formula & space group & method & remark & electron effective mass [m0] \\
\hline
SrPdF$_6$ (strontium palladium fluoride) & Fm$\bar{3}$m & r2SCAN+D3(BJ) & doubtful & 1.74 \\
AlPOTe3 & P1 & DFT-LDA & - & 0.61 \\